First-principles data

Zn-segregated Ru(0001)/3C-SiC(111) coincidence interface, Si-terminated, one solute atom per 0.76 nm², matched at 4:3 surface cells, rotated by 30°, SiC strained by 1.4% and 1.4%
functional: PBEsol
remark: the same calculation in r2SCAN missed its lab check; an idealized interface, with no sites tried inside the SiC; includes a transfer of charge that parted faces wouldn't have
solute-induced change in the work of separation per solute atom in the Rice-Wang model, solute on the SiC side after fracture (negative = embrittling): -1.08 eV

bilayer of H-MoSTe (Te-Mo-S from the bottom) on WSe2 in AbA BcB stacking, sites lettered from the bottom, anions in capitals, strained to a common lattice
functional: rev-vdW-DF2 in Quantum ESPRESSO on VASP's geometries
remark: not checked against measurements; a Janus layer's step is sensitive to this code's pseudopotentials
dipole potential step (upper vacuum relative to lower vacuum): -1369.1 mV

bare (111) face of copper, reaction Hf(NMe2)4 → C8H23HfN4* + H* (by C-H scission; Hf(NMe2)4 = tetrakis(dimethylamido)hafnium) at a full inhibitor layer of butylamine (bound by BuNH2 → C4H10N* + ½ H2; 6.1 per nm²), 1.48 nm² cell, gas at 10 Pa
functional: transition-state theory on r²SCAN+rVV10
remark: not checked against measurements; a surface atom is drawn up, over an unknown barrier; from a constrained structure, not a true saddle; with estimated vibrations
log10 A (s⁻¹), reaction from the adsorbed state, 250 °C: 9.9
log10[k(250 °C)/s⁻¹] for the adsorbed precursor state reacting: -31.5

monoclinic (P21/c) ZrO2 with Mn on 6.25% of the cation sites and compensating vacancies on 3.12% of the O sites, stress-free, one quasi-random Zr30Mn2O62 cell
functional: PBEsol
orientationally averaged static dielectric constant, clamped cell: 20.4
smallest principal component of the clamped static dielectric tensor: 17.3
middle principal static relative permittivity at fixed strain: 21.2
highest principal static relative permittivity at constant strain: 22.6

gaseous cyclo[CH2CH2CH2CHCH], 10 Pa in 100 Pa of N2
functional: unimolecular rate theory on ωB97M(2)//PBE0-D3(BJ)
remark: the same calculation in ωB97M-V missed its lab check on main-group rates; faster routes may be missing
log10(k_tot/s⁻¹) for one-step unimolecular decomposition at 100 °C: -22.0
log10(k_tot/s⁻¹) for one-step unimolecular decomposition at 200 °C: -14.7
log10(k_tot/s⁻¹) for one-step unimolecular decomposition at 300 °C: -9.9
log10(k_tot/s⁻¹) for one-step unimolecular decomposition at 400 °C: -6.5
temperature at which the total single-step unimolecular decomposition rate constant reaches 0.01 s⁻¹: 600 °C

gaseous AlCl3(C2H4), name: trichloro(ethylene)aluminium
functional: ωB97M-V//ωB97X-D3(BJ)
E(anion, optimized) − E(anion, neutral geometry): -1.68 eV

gaseous CCl3I, name: trichloroiodomethane
functional: binary-encounter-Bethe (BEB) theory on Hartree-Fock orbitals with an ωB97M-V threshold
remark: not checked against measurements
electron-impact TICS at 10 eV: 0.0709 Å²
electron-impact TICS at 12 eV: 0.885 Å²
electron-impact TICS at 15 eV: 2.93 Å²
electron-impact TICS at 20 eV: 6.65 Å²
electron-impact TICS at 30 eV: 11.6 Å²
electron-impact TICS at 50 eV: 15.2 Å²

the gas-phase reaction ScCl2(SMe) → ScCl2 + SMe
functional: ωB97M(2)//PBE0-D3(BJ)
remark: not checked against measurements
reaction enthalpy for bond cleavage at 298 K: 352.4 kJ/mol

Cl-covered Ge(110), reaction H2(g) + Cl* → H* + HCl(g) (exchange with a surface group; the two bonds swap partners) at a surface Ge atom, 1.36 nm² cell
functional: r²SCAN+rVV10
remark: includes the strain of a crowded layer
zero-point energy correction to the activation energy from the adsorbed state: 0.05 eV
change in the transition-state energy on including ZPE, versus separated reactants: 0.07 eV
change in the pre-reaction adsorption energy on including ZPE: 0.02 eV
difference in zero-point energy between the separated products and the separated reactants (products minus reactants): 0.07 eV

freestanding (100)-oriented nonpolar Pbcn Hf₀.₅Zr₀.₅O₂ thin film with a thickness of 2 cation layers, indexed on a 4.9 × 5.7 × 5.2 Å cell, Hf and Zr in alternate planes, bare
functional: r²SCAN on r²SCAN+rVV10 geometries
remark: not checked against measurements; the film left that phase as it relaxed, and what it became depends on the search
slab energy in excess of the bulk crystal divided by the total area of both surfaces: 1.324 J m⁻²
ΔE vs. bulk monoclinic (P21/c): 1333.4 meV per cation
absolute value of the vacuum-level discontinuity across the film: 0.00 eV

gas-phase reaction Mg(nacnac)2 → Mg(nacnac) + nacnac, nacnac: N,N'-dimethyl-2,4-pentanediiminato
functional: PBE0-D3(BJ)
remark: not checked against measurements
reaction enthalpy for bond cleavage at 298 K: 447.9 kJ/mol
entropy change of the reaction at 298 K and 1 bar: 219 J/(mol K)

free-standing rutile (P42/mnm) SnO₂(101) slab with 6 cation layers, with 1 × (O replaced by 2 F) on each face per 27 Å² cell
functional: one-shot HSE06 on r²SCAN+rVV10 orbitals and geometries
remark: this method missed its lab check; the k-mesh can miss a band edge
ionization energy from the bulk VBM averaged over both surfaces: 9.98 eV

BaTiO₃ (space group P4mm, no. 99), tetragonal perovskite structure, in tension along [110], other stresses relaxed
functional: r2SCAN
remark: in r2SCAN the structure is unstable, or nearly so, even before it's strained
d(Ba–O) of the most stretched bond at tensile strain ε = 0%: 2.813 Å
d(Ba–O) of the most stretched bond at tensile strain ε = 1%: 2.840 Å
d(Ba–O) of the most stretched bond at tensile strain ε = 2.5%: 2.882 Å
d(Ba–O) of the most stretched bond at tensile strain ε = 5%: 2.951 Å
d(Ba–O) of the most stretched bond at tensile strain ε = 7.5%: 3.020 Å
d(Ba–O) of the most stretched bond at tensile strain ε = 10%: 3.090 Å

gamma′-Cu₃Al, r2SCAN structure, axes a < c < b
functional: LAK
specific Sharvin conductance, (111) plane: 0.970 ×10¹⁵ S/m²

bond scission of adsorbed SiHOH that gives SiOH* and H* on molybdenum (321)
functional: rev-vdW-DF2
remark: not checked against measurements
reaction energy for separately adsorbed reactants and products: -0.49 eV

dissociative (e,2e) ionization of gas-phase C₂F₅Cl to CF₃⁺ and neutral CF₂Cl, parent molecule: chloropentafluoroethane
functional: PBE0-D3(BJ)//ωB97X-D3(BJ)
thermochemical threshold at 0 K: 12.78 eV

wurtzite ZnO, copper–vacancy defect pair (Cu_Zn–V_Zn), charge +1, spin 2, about C1 symmetry, nucleus: O with 3 Zn at 2.01 Å, 5.11 Å from the atom with the most spin
functional: HSE06
remark: the ground state is unsure; sensitive to the k-mesh
p-orbital spin population in the atom's PAW sphere: 0.678 electrons

diamond cubic Si (space group Fd-3m), Sn on Si's site next to a vacancy of Si, charge -1, spin 1/2, about C2h symmetry, nucleus: Sn with 6 Si at 2.81 to 2.84 Å, part of the defect, 2.84 Å from the atom with the most spin
functional: PBEsol on HSE06 geometries
remark: sensitive to the k-mesh; rough, as it's sensitive to the k-mesh; the isotropic part lacks core polarization
Fermi contact term of the ¹¹⁹Sn hyperfine interaction: 125 MHz
A_dip(¹¹⁹Sn) (A∥ = A_iso + 2A_dip): -4.72 MHz

InGaZnO₄ quenched into the amorphous state at 3 K ps⁻¹, Zn atom (with a share of the trapped electrons; neighbours O at 1.97, 2.03 and 2.18 Å; nearest metal Ga at 2.44 Å; 1.89 Å from the defect) at an O vacancy holding one H (charge -1; as H on metal; the missing O was bonded to 1 In, 1 Ga and 2 Zn; nearest metals Ga at 1.7 Å, Zn at 1.9 Å, In at 2.4 Å, Zn at 2.5 Å and Ga at 3.5 Å)
functional: LAK on r²SCAN geometries
remark: such values missed their lab check; a learned potential made the glass; it may ionize in a larger cell; metals trap two of the electrons, and in HSE06 such forms are almost never as stable as charge +1; the sign means little, as η is near 1
C_Q(⁶⁷Zn): -18.1 MHz
ηQ: 0.92

the reaction Al(CH3CH(CH2)CH3)2(dmap)* → Al(CH3CH(CH2)CH3)(dmap)* + CH3CH(CH2)CH3* on Al/Ni-terminated NiAl(110), dmap: 1-dimethylamino-2-propoxide
functional: RPBE//rev-vdW-DF2
remark: the reactant is unbound in this method, so this means little
intrinsic activation energy of the surface step, from the adsorbed reactant: 0.56 eV

M-phase (P21/c) ZrO₂ (1̄01) film with 8 layers of metal ions and vacuum on both sides, with 4 H2O taken up on each face per 35 Å² cell
functional: r²SCAN+rVV10
remark: not checked against measurements
mean bond length in cation plane 1 from each surface, averaged over both sides: 2.146 Å
mean bond length in cation plane 2 from each surface, averaged over both sides: 2.145 Å
mean bond length in cation plane 3 from each surface, averaged over both sides: 2.143 Å
mean bond length in cation plane 4 from each surface, averaged over both sides: 2.143 Å

one Na atom on free-standing pristine monolayer 1H-MoS₂, at 4% biaxial tension, at the transition state for passing through
functional: r²SCAN+rVV10
vertical distance from the sheet midplane: 0.00 Å
q_Bader(Na): 0.80 e
Hirshfeld-partitioned spin magnetization on Na: 0.01 μB
total spin moment of the cell: 1 μB
shortest Na-Mo distance: 2.41 Å
shortest Na-S distance: 2.44 Å

4H-SiC, carbon-site tantalum (Ta_C), 4H polytype, quasi-cubic (k) C site, charge +1, Ta relaxed off the site, no free-carrier scattering, 1e20 defects/cm³
functional: r²SCAN + T-matrix and Boltzmann transport
remark: this method missed its lab check on dopants that give free carriers; the defect's scattering is probably a little low
mean defect-induced phonon scattering rate at 2 THz: 5.8 ns⁻¹
mean defect-induced phonon scattering rate at 3 THz: 170 ns⁻¹
mean defect-induced phonon scattering rate at 4 THz: 650 ns⁻¹
mean defect-induced phonon scattering rate at 6 THz: 120 ns⁻¹
mean defect-induced phonon scattering rate at 8 THz: 230 ns⁻¹
mean defect-induced phonon scattering rate at 12 THz: 170 ns⁻¹

surface reaction Al(CH₃CH(CH₂)CH₃)2Br(ads) → Al(CH₃CH(CH₂)CH₃)Br(ads) + CH₃CH(CH₂)CH₃(ads) on Al₃Sc(111) with mixed Al/Sc termination
functional: r²SCAN+rVV10//rev-vdW-DF2
remark: the same calculation in rev-vdW-DF2 missed its lab check
intrinsic activation energy of the surface step, from the adsorbed reactant: 0.63 eV
apparent activation energy relative to the gas-phase reactant: -1.36 eV

gas-phase reaction TaCl4(NEt2) → TaCl4 + NEt2
functional: a collision-limit estimate on PBE0-D3(BJ)
remark: not checked against measurements
log10 k∞ (s⁻¹), upper bound, 200 °C: -13.0
log10 k∞ (s⁻¹), upper bound, 300 °C: -7.3
log10 k∞ (s⁻¹), upper bound, 400 °C: -3.2

gas-phase reaction WCl5 + NH3 → WCl4(NH2) + HCl
functional: r²SCAN-D4//PBE0-D3(BJ)
remark: not checked against measurements; spin-orbit coupling is treated only roughly
ΔH_rxn at 298 K: -15.4 kJ/mol

gas-phase reaction AlMe2(Me-amd) → AlMe(Me-amd) + Me, Me-amd: N,N'-dimethylacetamidinato
functional: a collision-limit estimate on CCSD(T)//PBE0-D3(BJ)
remark: not checked against measurements
log10 k∞ (s⁻¹), upper bound, 200 °C: -20.6
log10 k∞ (s⁻¹), upper bound, 300 °C: -13.7
log10 k∞ (s⁻¹), upper bound, 400 °C: -9.0

wurtzite Al0.75Sc0.25N with La on 8.33% of the cation sites, (0001) film at -2% biaxial strain, one quasi-random Al32Sc12La4N48 cell, single domain
functional: r2SCAN
remark: the same calculation in r2SCAN+rVV10 missed its lab check
effective thin-film piezoelectric coefficient d33,f (substrate-clamped, along the surface normal): 7.01 pm/V

formation of the AlCl(OSiH₃)⁺/Cl⁻ ion pair in electron collisions with free AlCl₂(OSiH₃) molecules
functional: B2GP-PLYP-D3(BJ)//ωB97X-D3(BJ)
remark: not checked against measurements
thermochemical threshold at 0 K: 8.85 eV

wurtzite-structure (B4) CoO(0001) with 5.7 bridging OH per nm², standing in for the native oxide of cobalt, reaction MoCl5 → MoCl4* + Cl* at a full inhibitor layer of aniline (bound by aniline + OH* → C6H6N* + H2O; 3.6 per nm²), 1.40 nm² cell
functional: optB88-vdW//r²SCAN+rVV10
remark: not checked against measurements; other bonds change too; this method nearly closes the oxide's gap
reaction energy with the products still adsorbed, referenced to the separated reactants: -2.63 eV

the gas-phase reaction Si(CH3)3(OC(CF3)(CHC(CF3)(O))) → Si(CH3)3(OH) + CF3CCC(CF3)O
functional: CCSD(T)//PBE0-D3(BJ)
remark: not checked against measurements
ΔrH(298 K): 173.3 kJ/mol

12.5 cat% Al-doped t-HfO₂ (P42/nmc) with charge-compensating vacancies on 3.12% of the oxygen sites and dopants filling, one after another, neighboring cation layers normal to the polar-phase b axis, stress-free, Hf28Al4O62 cell
functional: r²SCAN+rVV10
remark: not checked against measurements; the tetragonal cell is distorted, and is tetragonal only on average
average high-frequency dielectric constant ε∞: 4.56